DFT results

[r²SCAN on HSE06 geometries] wurtzite AlN [P63mc], Co on Al's site, charge -1, spin 3/2, about C3v symmetry: spin population summed over all Al atoms = 0.07 electrons, spin population summed over all Co atoms = 2.54 electrons, spin population summed over all N atoms = 0.38 electrons
[DD-PBE0 on HSE06 geometries] alpha-Al₂O₃, Ir_Al defect, defect charge -3, electron spin 1/2, point symmetry ~C1 (remark: this charge is never the stable one): spin population summed over all Al atoms = 0.05 electrons, spin population summed over all Ir atoms = 0.70 electrons, spin population summed over all O atoms = 0.24 electrons